Calculated properties

Sr5Al (C2/m) by DFT-r2SCAN => electric field gradient V_zz at Al 0.92 ×10²¹ V/m², (V_xx − V_yy)/V_zz at the Al site 0.45, magnitude of the Al quadrupole coupling constant 3.25 MHz, highest-frequency Al NQR line 0.939 MHz
Cr2GaC (P63/mmc) by DFT-r2SCAN => Θ_CW -236 K
Sr2IrO4 (I41/acd) by DFT-r2SCAN => Θ_CW 313 K; vs experiment: Curie-Weiss temperature 236 K (single crystal, magnetization)
Mo2C (Pnnm) by DFT-r2SCAN => width of the hyperbolic frequency range 0.00 eV
Ni2Pd2Zn3 (R-3m) by DFT-r2SCAN => electric field gradient V_zz at Ni 0.07 ×10²¹ V/m², (V_xx − V_yy)/V_zz at the Ni site 0.00, magnitude of the Ni quadrupole coupling constant 0.291 MHz, highest-frequency Ni NQR line 0.146 MHz
C8H10O3 (P21) by r²SCAN+rVV10 shifted to the HSE06 gap => reciprocal dispersive power 15
stannite-type Cu2ZnGeSe4, on the HSE06 structure by G0W0 and the Wannier-Mott model, for the lowest exciton, which may be dark or indirect (remark: with the binding by the Wannier–Mott model) => calculated E_g,opt 0.69 eV; vs experiment: Cu2ZnGeSe4 (phase not stated): band gap 1.63 eV (direct)
La8Ir2Pt3 (C2/m) by DFT-r2SCAN => electric field gradient V_zz at Ir 5.13 ×10²¹ V/m², (V_xx − V_yy)/V_zz at the Ir site 0.95, magnitude of the Ir quadrupole coupling constant 101 MHz, highest-frequency Ir NQR line 57.7 MHz
CsPoF6 (R-3m) by DFT-r2SCAN => effective mass of conduction electrons within the a–b plane 5.0 mₑ
ZrNi2Au (I-4m2), Au-197 Moessbauer spectrometry by DFT-r2SCAN => quadrupole splitting (QS) at the Au site -0.05 mm/s, electric field gradient V_zz at Au -0.46 ×10²¹ V/m², (V_xx − V_yy)/V_zz at the Au site 0.00
Sc3IrZn3Ge2 (P-62m), 193Ir Mössbauer spectrum by DFT-r2SCAN => quadrupole splitting (QS) at the Ir site 0.58 mm/s, electric field gradient V_zz at Ir 3.76 ×10²¹ V/m², (V_xx − V_yy)/V_zz at the Ir site 0.00
YPd4AuAl2 (I4/mmm) by DFT-r2SCAN => electric field gradient V_zz at Au -24.1 ×10²¹ V/m², (V_xx − V_yy)/V_zz at the Au site 0.00, magnitude of the Au quadrupole coupling constant 319 MHz, highest-frequency Au NQR line 159 MHz
CsPtAtO6 (P312) by r²SCAN shifted to the HSE06 gap + SOC => 589 nm absorption coefficient due to k-conserving transitions 7.2 per μm
Ni4IrZn3 (Pmma) by DFT-r2SCAN => electric field gradient V_zz at Ir 5.63 ×10²¹ V/m², (V_xx − V_yy)/V_zz at the Ir site 0.28, magnitude of the Ir quadrupole coupling constant 111 MHz, highest-frequency Ir NQR line 56.3 MHz
K7SrGd2B15O30 (R32) by r²SCAN + SOC => m_L(Gd) with spins along the c direction 0.015 μB, local orbital moment on Gd for spin quantisation along the a axis 0.016 μB
Sr2Rh4AuSb3 (P-4m2) by DFT-r2SCAN => electric field gradient V_zz at Au 4.44 ×10²¹ V/m², (V_xx − V_yy)/V_zz at the Au site 0.00